First-principles data

r2SCAN gives RuLiO2 in Pnnm, #58 a density of 6.70 g/cm³, an energy above competing phases of 93 meV/atom, a cohesive energy of 4.81 eV/atom and a states at Fermi level of 0.39 per eV per atom.